PbGe3Se2Te2 (space group Cm) by DFT-PBEsol (remark: doubtful) => hole effective mass (harmonic mean over directions) 0.085 m₀
CdZnAl3InO8 (space group Cm) by optPBE-vdW (remark: doubtful) => hole effective mass (harmonic mean over directions) 1.569 m₀
LiBa2AgBr6 (space group R3) by vdW-DF (remark: doubtful) => hole effective mass (harmonic mean over directions) 1.780 m₀
K2TaBiO6 (space group Fm-3m) by DFT (LDA) (remark: doubtful) => hole effective mass (harmonic mean over directions) 1.428 m₀
CsAgCdO2 (space group C2/m) by N12 (remark: doubtful: the gap is so narrow that the bands may be inverted) => hole effective mass (harmonic mean over directions) 1.541 m₀
PbMg4Se5 (space group Imm2) by DFT-r2SCAN (remark: doubtful) => hole effective mass (harmonic mean over directions) 2.253 m₀
LaLuSi2O7 (space group C2) by DFT (LDA) (remark: doubtful) => hole effective mass (harmonic mean over directions) 1.892 m₀
In3GaBi4S4 (space group P1) by r2SCAN+D3(BJ) => hole effective mass (harmonic mean over directions) 0.234 m₀, maximum zone-centre phonon frequency ω_max of the modelled cell 291.0 cm^-1, energy relative to the composition-weighted average of InBiS and GaBiS in their C2/m forms 0.601 meV atom⁻¹
PbN3Cl (space group P2_1/m) by DFT-PBEsol (remark: doubtful) => hole effective mass (harmonic mean over directions) 0.794 m₀
InAlBAs3 (space group Cm) by DFT-PBEsol (remark: doubtful: the gap is so narrow that the bands may be inverted) => hole effective mass (harmonic mean over directions) 0.124 m₀
Ca6ZrS8 (space group Fm-3m) by DFT-r2SCAN => hole effective mass (harmonic mean over directions) 0.683 m₀
GaSb2O4Br (space group P4/mmm) by DFT-PBEsol => hole effective mass (harmonic mean over directions) 0.655 m₀, median optical transition energy 5.375 eV